* the product complex of the gas-phase ligand exchange Rh(EtCp)(cod) + AlH3 → RhH(cod) + AlH2(EtCp), singlet; cod: 1,5-cyclooctadiene: ωB97X-D3(BJ) aluminum–carbon distance for the bond that the reaction forms 2.09 angstrom, Al-C MBO (bond formed on reaction) 1.36